Formula	Case	Method	Remark	Quadrupole coupling C_Q of ¹¹⁵In [MHz]
amorphous-phase In2O3	In atom (bonded to 6 O; 3.67 Å from the defect) at interstitial H (charge -1; as H on metal; nearest metals In at 1.7 Å, In at 2.2 Å, In at 2.6 Å, In at 2.8 Å and In at 2.9 Å)	HSE06 on r²SCAN geometries	such values missed their lab check, which had only other elements; a learned potential made the glass; usually not the lowest form at this charge	119